Simulation summary

formula, symmetry, case, theory, remark, result
"fluorinated monoclinic HfO2(-111), with 18.3 F per nm²", -, "recoil ejection of HfF from the surface, kick 25° from the outward normal at a random open azimuth to the group HfF as a whole, which has 3 Hf-O and 4 Hf-F bonds to the surface and whose Hf lies 1.78 Å below the highest atom, 1.31 nm² cell at 0 K", r2SCAN molecular dynamics, not checked against measurements, estimated outward kinetic energy of the ejected HfF4 after a recoil of 13.72 eV 0.10 eV; estimated outward kinetic energy of the ejected HfF4 after a recoil of 18.42 eV 1.80 eV; estimated outward kinetic energy of the ejected HfF4 after a recoil of 20.37 eV 2.29 eV; estimated outward kinetic energy of the ejected HfF3 after a recoil of 25.85 eV 3.58 eV; estimated outward kinetic energy of the ejected HfF3 after a recoil of 31.65 eV 6.86 eV
SiHCl3(ads) → SiCl3(ads) + H(ads) on iPr-amd-precovered (1.3 nm⁻²) Co/Si-terminated CoSi(100), -, "1.56 nm² cell, iPr-amd: N,N'-diisopropylacetamidinate", RPBE//rev-vdW-DF2, "the reactant is unbound in this method, so this means little", "forward barrier Ea,fwd, referenced to the adsorbed reactant 0.58 eV"
Hf (hafnium), "P63/mmc, hexagonal", "Be diffusing by the vacancy mechanism, substituting for Hf, as a complex with a vacant Hf site", PBEsol on r2SCAN geometries, the same calculation in r2SCAN missed its lab check on differences between solutes, Q with thermal equilibrium vacancies 3.25 eV; activation energy of diffusion at a fixed vacancy concentration 0.89 eV
oxidation of the Si–Ge bond in the SiGe cluster model SiH2(GeH3)-GeH3 by H2O2 in aqueous solution, -, "1 further explicit water, etchant at 1 mol/L, an alternative to the lowest path found, multistep oxidation", ωB97M-V/C-PCM//B3LYP-D4, this method missed its lab check; ωB97M-V's barriers for Ge and SiGe are far above those from measured etch rates, Gibbs energy of activation at 25 °C taken as the largest increase from the reactants or any preceding minimum 154.1 kJ mol⁻¹
"Si3H8(ads) → SiH3SiHSiH3(ads) + H(ads) on NbSi2(10-12) (Si termination, I precoverage 5.2 nm⁻²)", -, slab area 1.53 × 10⁻¹⁴ cm² per cell, harmonic transition-state theory on rev-vdW-DF2, "this method missed its lab check on clean surfaces' barriers; an adsorbed state may be short-lived; the layer rearranges into a higher form than its reference, and a lower one may exist", log10 k_fwd (s⁻¹) at 200 °C 7.5; log10 k_fwd (s⁻¹) at 300 °C 8.2; log10 k_fwd (s⁻¹) at 400 °C 8.6
reaction Rh(MeCp)(chd)* → Rh(chd)* + (MeCp)* on Rh(100), -, "chd: 1,3-cyclohexadiene", r2SCAN+rVV10//rev-vdW-DF2, "this method puts whole depositions too far uphill; an adsorbed state has a lower form, perhaps behind a barrier", "energy change of the surface reaction, each species adsorbed on its own -3.20 eV"
the reaction CH3CH(CH2)NC(CH3)NC(CH3)CH3* → CH3C(CH3)NC(CH3)NCH(CH2)CH2* + H* on Al-terminated NiAl(100), -, -, harmonic transition-state theory on optB88-vdW//rev-vdW-DF2, the same calculation in rev-vdW-DF2 missed its lab check on barriers, log10 k_fwd (s⁻¹) at 200 °C 1.6; log10 k_fwd (s⁻¹) at 300 °C 3.5; log10 k_fwd (s⁻¹) at 400 °C 4.8; log10 of the backward rate constant in site⁻¹ s⁻¹ at 300 °C and unit coverages -2.8
(101) surface of α-cristobalite SiO2 with 4.9 Q³ silanols/nm², -, "band of the Si-O stretch of OH bonded to Si (mixed with the motion of the slab's own bonds; 3 modes per cell) at the reacting site before the step Hf-O-H* + ZnEt2 → Hf-O-ZnEt* + C2H6 (earlier: HfCl4 binds at O-H and loses Cl as HCl, then H2O replaces the grafted group's Cl with OH, releasing HCl (three times)), computational cell 1.6 nm² in area", rev-vdW-DF2, such values missed their lab check in r2SCAN+rVV10, intensity-weighted centroid of the harmonic frequencies 926 1/cm
HfF4(-111), -, "reaction Hf* + 4 F* + 2 HCl(g) → Hf vacancy + HfF2Cl2(g) + 2 HF(g) at a top Hf atom (originally bonded to 6 F), 1.78 nm² cell", RPBE//r2SCAN+rVV10, r2SCAN+rVV10 missed its lab check on which materials etch, ΔE_overall per atom removed 1.59 eV
N diffusion into the Ru(10-11) surface, -, "adsorbed nitrogen at 10.6 atoms per nm² (7 per cell), only the most loosely bound atom leaving the adlayer, from its most favorable surface site to its most favorable site at most 2.15 Å below the surface", rev-vdW-DF2, "not checked against measurements; metastable, as a structure with two adatoms bonded lies lower; the highest saddle may be that of a move along the surface", overall classical barrier height (ZPE excluded) 1.42 eV; ZPE(TS) − ZPE(IS) 0 eV; prefactor of the rate constant at 300 °C 4.5e+12 s⁻¹
the aqueous reaction H2O + SiH2(OH)(SiH3) → SiH(OH)2(SiH3) + H2, -, "undissociated molecules at 1 mol/L in pure water, no explicit solvent", r2SCAN-D4/SMD//B3LYP-D4, checked against only a few measurements, ΔG of reaction (25 °C) -82.7 kJ mol⁻¹
"hydroxylated hexagonal La2O3(0001), with 10.0 OH per nm²", -, "O atom (in C4H13N2OZr; bonded to H and Zr; accepting an H bond from O) of the adsorbed product of the step O-Zr(NMe2)3* + H2O → O-Zr(NMe2)2(OH)* + HNMe2 (earlier: Zr(NMe2)4 binds at O-H and loses NMe2 as HNMe2), coverage 0.83 per nm²", r2SCAN on r2SCAN+rVV10 geometries, "one of several forms of this termination; the surface is metastable, as it has a lower form; the product may have lower forms; a little less sure, as it converged slowly", "net Bader charge of the core-ionized oxygen atom, core-hole charge included -0.81 e; Bader electrons gained by the adsorbate upon core-hole creation (overestimates the charge transfer) 0.19"
Zn-substituted perovskite BaTiO3 (1 Zn on Ba sites per 8 formula units), -, "space group P4mm, zero stress, pseudocubic axes with a ≤ b ≤ c", DFT (LDA), the same calculation in PBEsol on the r2SCAN+rVV10 structure missed its lab check, electronic contribution to the permittivity along a 6.25; ε∞ (E ∥ b) 6.25; clamped-ion dielectric constant in the c direction 5.64
monoclinic zirconia, "P21/c, monoclinic", "Cl substitutional on O adjacent to an Y substitutional on Zr (ClO–YZr), lowest-energy structure taken separately for each charge", DFT-HSE06, not checked against measurements, "lowest principal value of the force dipole tensor at defect charge q = 0 (positive when it dilates the crystal) 4.4 eV; intermediate principal elastic dipole component, charge 0 (sign convention: positive = expansive) 13.4 eV; maximum eigenvalue of the elastic dipole tensor Pij for q = 0 (positive = expansive) 30.2 eV"
EtCp elimination from Al(CH3CH(CH2)CH3)2(EtCp)* to Al(CH3CH(CH2)CH3)2* + EtCp* on the Al-terminated Ni2Al3(10-11) slab, -, -, harmonic transition-state theory on RPBE//rev-vdW-DF2, -, log10 of the backward rate constant in site⁻¹ s⁻¹ at 300 °C and unit coverages 6.0; log10 of the reactive sticking probability at 300 °C -5.2
IrSi (iridium monosilicide), "Pnma, orthorhombic", "Sn diffusing by the vacancy mechanism, substitutional on the Si site, paired with a Si vacancy, b < a < c setting, chemical potentials limited by the elemental phases or spontaneous vacancy formation, competing compounds neglected", optB86b-vdW on r2SCAN geometries, the same calculation in r2SCAN missed its lab check; an upper bound; diffusion in real samples may be far faster, Ir-rich activation energy for diffusion via equilibrium vacancies 3.22 eV; Si-rich activation energy for diffusion via equilibrium vacancies 4.52 eV